DFT results

| formula | symmetry | case | method | remark | result | lab value |
|---|---|---|---|---|---|---|
| Mo1 S1 Se1 | P-3m1, #164 | ultrathin sheet, 3 layers | r²SCAN+rVV10 | doubtful | E_vac − E_VBM 5.52 eV | - |
| monoclinic gallium(III) selenide | - | (010) surface, 5.8 Å film | HSE06@PBE | - | calculated smallest direct gap 2.543 eV | bulk Ga2Se3 (β, Cc): band gap 1.98 eV (300 K, electrical) |
| β-Si3N4 | P63/m | (0001) surface, 7.3 Å film | PBE+D3 | doubtful: it includes the strain energy of another functional's geometry | E_surf 2.93 J m-2 | Si3N4 (phase not stated): mean surface energy 1.8 J/m² (clean powder surface) |
| diamond cubic silicon | Fd-3m, #227 | neutral hydrogen at an interstitial site, 32-atom cell, from the pure elements | PW91 | doubtful: it includes the strain energy of another functional's geometry | ΔEf 1.62 eV | - |
| TaNb2N3 | P-6m2 | C substituting for N (next to 3 Nb and 3 Ta), 16.7% C | DFT (PBEsol) | - | N(E) within ~0.4 eV of EF 0.258 states/eV per atom | - |
| Janus SnSSe | - | ultrathin sheet, 2 layers | r2SCAN meta-GGA | doubtful | electron affinity χ 5.08 eV | - |
| In2 P1 Sb1 | R3m, #160 | - | DFT (PBE) | doubtful: it includes the strain energy of another functional's geometry | formation energy per atom -0.13 eV/atom | - |
| C2 Si1 Ta1 | R3m, #160 | (11-20) surface, 8.0 Å film | DFT (PBE) | - | vacuum work function 4.11 eV | - |
| PZT 50/50 (Pb2ZrTiO6) | P4mm, #99 | vanadium-for-titanium substitution, 1 in 4 | DFT-LDA | - | calculated widest band gap in the vicinity of the Fermi level 1.097 eV; calculated E_LUMO − E_HOMO 0.334 eV | - |
| Cd2 Mg1 S4 Zn1 | Pm, #6 | - | HSE06@PBE | - | calculated widest band gap in the vicinity of the Fermi level 2.669 eV; calculated E_LUMO − E_HOMO 2.669 eV | - |
| Br1 Cl1 Cs2 | P4/mmm, #123 | neutral missing cesium atom, 32-atom cell | r2SCAN meta-GGA | - | total spin magnetic moment of the cell 0.944 μ_B; maximum site-projected spin moment 0.065 μ_B | - |
| Co2HfSi2 | I4/mmm | As substituting for Si, 1 in 10 | PW91 | - | N(E) within ~0.4 eV of EF 0.562 states/eV per atom | - |
| Zr2TiSi3O12 | P2 | - | DFT (PBEsol) | doubtful | hole conductivity effective mass (directional harmonic mean) 2.198 m_0 | - |
| C49 hafnium digermanide | - | (001) surface, 7.4 Å film | r2SCAN meta-GGA | - | vacuum work function 4.26 eV | - |
| Ag1 Au3 In1 | P3m1, #156 | (11-20) surface, 6.9 Å film | DFT (PBE) | - | vacuum work function 4.59 eV | - |
| C1 Ge1 Si2 | P-4m2, #115 | neutral missing carbon atom, 32-atom cell | GFN1-xTB (tight binding) | - | N(E) within ~0.4 eV of EF 0.265 states/eV per atom | - |
| Si1 Sn1 | F-43m, #216 | (110) surface, 8.5 Å film, hydrogen-capped | DFT (PBEsol) | - | electron affinity χ 3.41 eV | - |
| Cd1 H4 O4 Zn1 | P2/m, #10 | ultrathin sheet, 1 layer | r²SCAN+D3(BJ) | - | calculated smallest direct gap 2.848 eV | - |
| zirconium disilicide (ZrSi2) | Cmcm, #63 | (001) surface, 9.1 Å film | r2SCAN meta-GGA | doubtful | N(E) within ~0.2 eV of EF 0.312 states/eV per atom | - |
| MnP-type chromium phosphide | - | (100) surface, 7.9 Å film | DFT (PBE) | doubtful | vacuum work function 4.89 eV | - |
| Hf1 N2 Ti1 | P-6m2, #187 | (11-20) surface, 9.0 Å film | DFT-LDA | - | E_surf 3.17 J m-2 | - |
| Sc3TaO7 | C2221 | - | WC | doubtful: it includes the strain energy of another functional's geometry | formation energy per atom -3.55 eV/atom | - |
| tetragonal bismuth oxybromide | - | ultrathin sheet, 3 layers | r²SCAN+D3(BJ) | - | E_vac − E_VBM 7.42 eV | BiOBr (P4/nmm): ionisation energy 5.94 eV (as-prepared powder, UPS) |
| low quartz (silica) | - | antimony-for-silicon substitution, 11.1% Sb | DFT (PBE) | - | calculated widest band gap in the vicinity of the Fermi level 3.233 eV; calculated E_LUMO − E_HOMO 0.776 eV | undoped SiO2 (hexagonal, P3121): band gap 8.9 eV (direct) |